Computed values

K4FeO4 (P-1, #2); r2SCAN+U; formation energy per atom -1.57 eV atom⁻¹
Tl2PbPuS4 (P2/m, #10); r2SCAN+rVV10; volume 27.0 Å3/atom
YTaB4 (P6/mmm); r²SCAN; imaginary part of the dielectric constant due to interband transitions at 0.5 eV 24; imaginary part of the dielectric constant due to interband transitions at 0.75 eV 26; imaginary part of the dielectric constant due to interband transitions at 1 eV 29; imaginary part of the dielectric constant due to interband transitions at 1.25 eV 27; imaginary part of the dielectric constant due to interband transitions at 1.5 eV 25; imaginary part of the dielectric constant due to interband transitions at 2 eV 22
Ba3Ir4In4 (I-43m, #217); r²SCAN; bulk modulus K 82 GPa
SrAu6Sn2 (P4/mmm, #123); r²SCAN; 5d-projected electron count per Au site in the occupied bands 9.7; centre of gravity of the occupied Au 5d states with respect to the Fermi energy -4.50 eV; 5s-projected electron count per Sn site in the occupied bands 1.5; centre of gravity of the occupied Sn 5s states with respect to the Fermi energy -8.09 eV; 5p-projected electron count per Sn site in the occupied bands 3.2; centre of gravity of the occupied Sn 5p states with respect to the Fermi energy -3.49 eV
Ag2Zr(PO4)2 (P-3, #147); r2SCAN shifted to the HSE06 gap; static index of refraction (electronic only) 1.75; clamped-ion dielectric permittivity ε(∞) 3.05; RI at 589 nm 1.77; optical anisotropy Δn in the long-wavelength limit 0.013; birefringence (λ = 589 nm) 0.014; Abbe number (ν_d) 44
V8W3Al (R3m, #160); r²SCAN; formation energy per atom -0.04 eV atom⁻¹
Cu9Ag (Cmmm); r²SCAN; L* (CIELAB colour) 85; a* (CIELAB colour) 0.00; color parameter b* 8; C* (CIELAB color) 8
ZrPd8In2 (C2/m, #12); r²SCAN; Bader partial charge averaged over Zr sites 1.83 e; Bader partial charge averaged over Pd sites -0.41 e; Bader partial charge averaged over In sites 0.73 e
MgHfNi2 (P4/mmm, #123); r²SCAN; λ at the reflectance dip 410 nm; reflectance at the dip 39 %
Cs3KAg2H6 (P-3m1, #164); r2SCAN+SOC; VB spin splitting 0.00 meV; VB spin-splitting coefficient α 0.00 eV Å; spin splitting of the conduction band 0.00 meV; spin-splitting strength α in the conduction band 0.00 eV Å
Au8Sn (Immm, #71); r²SCAN; stiffness matrix element C44 6.9 GPa; stiffness matrix element C55 14.8 GPa; stiffness matrix element C66 13.8 GPa